Crystal  Space group  System  Method  Result
Ba<sub>2</sub>CdO<sub>3</sub>  No. 164  -  WC  CBM effective mass 0.34 m_0
Rh<sub>2</sub>CuAl<sub>3</sub>  No. 164  -  PBEsol  volume per atom 13.1 Å3/atom
Sr<sub>2</sub>NiP  No. 38  in the Ca<sub>2</sub>NiP lattice  r2SCAN  near-Fermi-level density of states (DOS, window half-width ≈ 0.2 eV) 0.575 states/eV per atom; mean Fermi velocity ⟨v<sub>F</sub>⟩ 2.826 10⁵ m/s; Drude plasma energy ħω_p averaged over directions 2.627 eV; direction-averaged resistivity scaling figure of merit (ρ<sub>0λ</sub>) 23.23 10⁻¹⁶ Ω m²
Au<sub>6</sub>Sb<sub>3</sub>TeSe<sub>2</sub>  No. 8  -  PBEsol  ρ 11.53 g/cm^3; mean NN distance 2.686 Å; length of lattice vector a 6.955 Å; b-axis length 12.02 Å; lattice constant c 6.727 Å; lattice angle β of the conventional cell 110.1 °
Mg<sub>2</sub>Zn<sub>2</sub>S<sub>3</sub>Te  No. 156  at 4 GPa  r2SCAN0  volume per atom 21.9 Å3/atom
Ru3CdAl4  Pmmm  -  WC  near-Fermi-level density of states (DOS, window half-width ≈ 0.2 eV) 0.315 states/eV per atom
Sc<sub>2</sub>GaAlN<sub>4</sub>  No. 12  at 8 GPa  HSE06  calculated bandgap energy 2.24 eV
Y2ZrAl6  P6/mmm  -  HSE06  near-Fermi-level density of states (DOS, window half-width ≈ 0.2 eV) 0.268 states/eV per atom